Simulation summary

a model fitted to full electron-phonon transport (PBEsol, on bands fitted to HSE06's, with spin-orbit coupling) gives AlSb (space group F-43m) (carriers: holes) a best power factor with holes, as a mean over directions, by a model fitted to full matrix elements of 24 μW/(cm K²).
a model fitted to full electron-phonon transport (PBEsol, on bands fitted to HSE06's, with spin-orbit coupling) gives sodium beryllium nitride (NaBeN) (space group P6̄m2) (carriers: holes) a best power factor with holes, as a mean over directions, by a model fitted to full matrix elements of 16 μW/(cm K²).
a model fitted to full electron-phonon transport (PBEsol, on bands fitted to HSE06's, with spin-orbit coupling) predicts that ordered Na₀.₅Li₀.₅AlTe₂ (space group I4̄) (carriers: holes) has a best power factor with holes, as a mean over directions, by a model fitted to full matrix elements of 4.1 μW/(cm K²).
a model fitted to full electron-phonon transport (PBEsol, on bands fitted to HSE06's) gives YHSe (space group P6₃/mmc) (carriers: holes) a best power factor with holes, as a mean over directions, by a model fitted to full matrix elements of 8.2 μW/(cm K²).
a model fitted to full electron-phonon transport (PBEsol, on bands fitted to HSE06's, with spin-orbit coupling) gives WB₂Se₃S (space group P3m1) (carriers: holes) a best power factor with holes, as a mean over directions, by a model fitted to full matrix elements of 67 μW/(cm K²).
a model fitted to full electron-phonon transport (PBEsol, on bands fitted to HSE06's) predicts that potassium silver oxide (KAgO) (space group I4/mmm) (carriers: holes) has a best power factor with holes, as a mean over directions, by a model fitted to full matrix elements of 4.0 μW/(cm K²).
a model fitted to full electron-phonon transport (PBEsol, on bands fitted to HSE06's, with spin-orbit coupling) predicts that BaGaSbO (space group Pmn2₁) (carriers: holes) has a best power factor with holes, as a mean over directions, by a model fitted to full matrix elements of 11 μW/(cm K²).
a model fitted to full electron-phonon transport (PBEsol, on bands fitted to HSE06's, with spin-orbit coupling) gives WB2Se2S2 (space group P3m1) (carriers: holes) a best power factor with holes, as a mean over directions, by a model fitted to full matrix elements of 59 μW/(cm K²).
a model fitted to full electron-phonon transport (PBEsol, on bands fitted to HSE06's, with spin-orbit coupling) gives rubidium bismuth sulfide (RbBiS₂) (space group R3̄m) a best power factor with holes, as a mean over directions, by a model fitted to full matrix elements of 14 μW/(cm K²).